Calculated properties

When an O atom (bonded to 2 In, 1 Ga and 1 Zn; 2.91 Å from the defect) at interstitial H (charge -1; as H on metal; nearest metals Ga at 1.6 Å, Ga at 2.1 Å, Zn at 3.3 Å, In at 3.3 Å and Ga at 3.3 Å) in amorphous InGaZnO4 is calculated with r²SCAN (remark: not checked against measurements; a learned potential made the glass; usually not the lowest form at this charge; without the cell's charged background, about 0.2 eV higher per unit of positive charge; with the core hole its sign may differ), the initial-state O 1s core-level binding energy shift relative to the O average in the defect-free film is 0.29 eV and the ΔEB(O 1s, initial state) with respect to the same site in the defect-free cell is -0.08 eV.